Task: estimate the DFT-LDA result for a (100)-oriented monoclinic RuPS surface (P2₁/c) (10.7 Å thick) (remark: doubtful: it includes the strain energy of another functional's geometry).
Answer: E_surf 1.5 J m-2

Q: What does HSE06 hybrid DFT give for a (11-20)-oriented surface of rhombohedral magnesium cadmium mercury telluride (MgCdHg₂Te₄) (R3m) (6.9 Å thick)?
A: The E_surf is 0.2 J m-2.